Q: What does r2SCAN+D3(BJ) give for zincblende aluminium phosphide (at p = 3 GPa)?
A: The low-frequency dielectric constant is 9.3.
Measurements on AlP (F-43m) at ambient pressure find a static permittivity of 9.8 (300 K).

Task: estimate the HSE06 result for a sheet of Sc2Te3.
Answer: conduction band minimum below the vacuum level 4.47 eV